DFT results

According to RPBE, Si diffusion along the Σ9 (114)[1-10] STGB in bcc W (remark: the same calculation in r2SCAN missed its lab check; may depend on the cell's width) has a migration barrier of the Si interstitial or interstitialcy (along [22-1]) of 4.17 eV.